DFT results

compound & space group & method & plasma energy [eV] & root mean square Fermi speed [×10⁶ m/s] & coupling weighted logarithmic mean phonon energy [meV] & coupling weighted root mean square phonon energy [meV] & lambda times mean square phonon energy [meV²] & phonon energy below which half of lambda lies [meV] \\
\hline
Mo2V2W & R-3m, No. 166 & PBEsol+SOC & 6.1 & 0.60 & 24 & 28 & 190 & 28 \\